DFT results

In solute at a Σ17 [001](410) symmetric tilt GB in fcc Cu, most stable site, one solute atom per 0.79 nm² | r2SCAN meta-GGA | minimum In-Cu distance from the solute 2.68 Å | net atomic charge of the In solute (Bader) 0.51 e | Voronoi volume V$_{V}$ of solute In 15.5 Å^3